{"compound": "L12 LuAl3", "method": "r²SCAN", "energy given off on taking up solid Mg [eV per Mg atom]": 0.00, "mass that the first step takes up as Mg [%]": 0.0}
{"compound": "hexagonal Hf6NiGaSb", "space_group": "P-6", "method": "r²SCAN", "energy given off on taking up solid Mg [eV per Mg atom]": 0.00, "mass that the first step takes up as Mg [%]": 0.0}
{"compound": "LuB3", "space_group": "Pmc21", "method": "r²SCAN", "remark": "the crystal is unstable", "energy given off on taking up solid Mg [eV per Mg atom]": 0.07}